According to DFT-r2SCAN, monoclinic Sr<sub>3</sub>RhCu in P2<sub>1</sub>/m has a density of electronic states at ε<sub>F</sub> of 0.38 per eV per atom.

At the DFT-r2SCAN level, tetragonal NbCo<sub>3</sub>Ga<sub>2</sub> in P4/mmm shows a bulk modulus B<sub>0</sub> of 160 GPa.

According to r2SCAN+rVV10, Rb2Au2TiS4 in P42/mcm has an energy above the hull (EAH) of 44 meV atom⁻¹, an atomisation energy per atom of 4.00 eV/atom, a ρ<sub>calc</sub> of 5.48 g cm⁻³ and a spin-orbit-corrected formation energy per atom of -1.052 eV/atom.

According to r2SCAN+rVV10, Pb2SeI2 in R-3m has a theoretical minimum vertical gap between the valence and conduction bands of 1.61 eV and a theoretical band-gap energy (incl. SOC) of 0.92 eV.

At the DFT-r2SCAN level, monoclinic Ca<sub>2</sub>AsPO<sub>7</sub> in Cm shows an average net Bader charge per Ca atom of 1.66 e, an average net Bader charge per As atom of 2.90 e, an average net Bader charge per P atom of 3.88 e and an average net Bader charge per O atom of -1.44 e.

According to DFT-r2SCAN, orthorhombic Ta<sub>2</sub>Ru<sub>5</sub>As in Pbam has a real part of the dielectric constant at a wavelength of 633 nm of 18 and an imaginary permittivity ε″ at 633 nm of 27.

According to DFT-r2SCAN, Mn5Si in C2/m has a mean Mn Bader volume of 12.0 Å3 and a mean Si Bader volume of 15.2 Å3.

At the r2SCAN shifted to the HSE06 gap level, orthorhombic Ca<sub>4</sub>NF<sub>5</sub> in Immm shows an index of refraction along a at a wavelength of 589 nm of 1.73, a refractive index n<sub>b</sub> at 589 nm of 1.69 and an index of refraction along c at a wavelength of 589 nm of 1.72.

According to r2SCAN+U, orthorhombic BaCe<sub>2</sub>O<sub>4</sub> in Pnma has a 300 K effective density of valence-band states N<sub>V</sub> of 1.7e+21 per cm³ and a VB1–VB2 splitting in the spin channel of the VBM of 0.00 eV.

According to DFT-r2SCAN, monoclinic Gd<sub>3</sub>Co<sub>2</sub>Ge<sub>4</sub> in C2/m has a ρλ along the worst axis of 55.1 ×10⁻¹⁶ Ω m².

At the DFT-r2SCAN level, orthorhombic Mg<sub>3</sub>Pt<sub>2</sub>Ag in Cmmm shows an interband contribution to ε<sub>2</sub> at 3 eV of 7.8 and an interband contribution to ε<sub>2</sub> at 5 eV of 3.8.

At the DFT-r2SCAN level, BaRhIn5 in P4/mmm shows an absorption cross section per unit volume of a small sphere in water from 400 to 700 nm of 19 μm²/μm³ and an absorption cross section per unit volume of a small sphere in water from 700 to 1350 nm of 3.8 μm²/μm³.

According to r2SCAN+rVV10, monoclinic Hg<sub>2</sub>O(NO<sub>3</sub>) in P2<sub>1</sub>/c has a bulk modulus B<sub>0</sub> of 45 GPa.

According to DFT-r2SCAN, Ca2NiPt4Sn3 in P-4m2 has a Ca 3d contribution to N(E<sub>F</sub>) in states per eV per Ca atom of 0.23, a Ni 3d contribution to N(E<sub>F</sub>) in states per eV per Ni atom of 0.99, a Pt 5d contribution to N(E<sub>F</sub>) in states per eV per Pt atom of 0.26, a Sn 5s contribution to N(E<sub>F</sub>) in states per eV per Sn atom of 0.041 and a Sn 5p contribution to N(E<sub>F</sub>) in states per eV per Sn atom of 0.45.

At the DFT-r2SCAN level, orthorhombic La<sub>3</sub>Pd<sub>2</sub>Cu<sub>3</sub> in Cmcm shows a real part of the dielectric constant at a wavelength of 633 nm of -4.7 and an imaginary permittivity ε″ at 633 nm of 11.

According to DFT-r2SCAN, tetragonal Hf<sub>5</sub>Co<sub>4</sub>Pt in P4/mmm has a mean Hf Bader volume of 14.0 Å3, a mean Co Bader volume of 17.9 Å3 and a mean Pt Bader volume of 23.0 Å3.

At the r2SCAN+rVV10 level, triclinic RbTiSe<sub>2</sub>S in P-1 shows an EFG tensor eigenvalue V<sub>zz</sub> for Rb of 3.16 ×10²¹ V/m², an asymmetry parameter of the electric field gradient at Rb of 0.07, a Rb NQCC (absolute value) of 10.2 MHz, a highest nuclear quadrupole resonance frequency of rubidium of 5.11 MHz, an EFG tensor eigenvalue V<sub>zz</sub> for Ti of 3.24 ×10²¹ V/m² and an asymmetry parameter of the electric field gradient at Ti of 0.26.

According to DFT-r2SCAN, trigonal Y<sub>3</sub>P<sub>2</sub>Se in P-3m1 has an Y–P nearest-neighbor distance of 2.76 Å and an Y–Se nearest-neighbor distance of 2.97 Å.

According to DFT-r2SCAN, monoclinic lutetium sesquioxide in C2/m has a 46 component of the elastic stiffness tensor in Voigt notation of 10.6 GPa.

According to DFT-r2SCAN, Ag5SbSe4 in Immm has a bulk modulus B<sub>0</sub> of 59 GPa.

At the r2SCAN+rVV10 level, triclinic C<sub>24</sub>H<sub>42</sub>As<sub>2</sub>Cl<sub>2</sub>Pt in P-1 shows a bulk modulus B<sub>0</sub> of 12 GPa.

At the DFT-r2SCAN level, monoclinic Sc<sub>6</sub>SbSe<sub>5</sub> in C2/m shows a Sc 3d contribution to N(E<sub>F</sub>) in states per eV per Sc atom of 0.96, a Sb 5s contribution to N(E<sub>F</sub>) in states per eV per Sb atom of 0.004, a Sb 5p contribution to N(E<sub>F</sub>) in states per eV per Sb atom of 0.12 and a Se 4p contribution to N(E<sub>F</sub>) in states per eV per Se atom of 0.058.

At the DFT-r2SCAN level, orthorhombic SrMnOS in Pnma shows a volume of 20 A^3/atom.

At the r2SCAN+U level, trigonal BaAg<sub>2</sub>MnV<sub>2</sub>O<sub>8</sub> in P-3 shows a hole effective mass m<sub>h</sub>* in the (001) plane of 9.7 m0 and a hole effective mass along the c axis of 13 m0.